DFT results

Calculations on VTaSe₄ (#13) with DFT-r2SCAN (remark: doubtful; without LO-TO splitting) yield a top zone-centre optical mode of 244 cm^-1.
With DFT-r2SCAN, we obtain for CaRuPtSi₂ (#119) a D(E) averaged from about 0.2 eV below to about 0.2 eV above E_F of 0.287 states/eV per atom.
Calculations on chalcopyrite CuInS2 (I-42d) (+3% uniaxial strain along [100], other dimensions held) with DFT-HSE06 yield a theoretical lowest direct bandgap of 1.108 eV. In the lab, unstrained CuInS2 (chalcopyrite, I-42d) shows a band gap of 1.5 eV.
Calculations on Rb₂Au₆SnSi (#160) with DFT-PBEsol yield a D(E) averaged from about 0.2 eV below to about 0.2 eV above E_F of 0.203 states/eV per atom.
Calculations on B2 RuAl (Pm-3m) (-1.6% biaxial strain in the (110) plane) with DFT-HSE06 yield a D(E) averaged from about 0.2 eV below to about 0.2 eV above E_F of 0.602 states/eV per atom, a ⟨v_F⟩ of 6.911 10⁵ m/s, a strain energy of 9.748 meV atom⁻¹ and an average in-plane normal stress (+ tensile, − compressive) of -7.585 GPa.
With DFT-r2SCAN, we obtain for Cu₃Bi₃Te₅Se (#8) (remark: doubtful: two programs disagree under PBEsol) a unit cell dimension a of 7.535 Å and a b of 12.55 Å.
With rVV10, we obtain for C₆H₈N₂O₂Te (#14) a B_0 of 17 GPa.
With DFT-PBEsol, we obtain for Sc₄PtCo₂Ga (#166) a B_0 of 119 GPa.
With SCAN+rVV10, we obtain for ordered Ge₁.₅Si₁.₅N₄ (#146) ((0001) plane strained biaxially by -0.75%) a theoretical VBM–CBM gap of 3.54 eV.
With DFT-r2SCAN, we obtain for Rb₂CaSn₂Se₄ (#12) a heat of formation of -1.22 eV/atom.
With DFT-r2SCAN, we obtain for Mn₃Co₄Sn (#123) a heat of formation of -0.10 eV/atom.
Calculations on Ag₂ZnSnSTe₃ (#8) with DFT (LDA) (remark: doubtful: it includes the strain energy of another functional's geometry) yield a heat of formation of -0.19 eV/atom.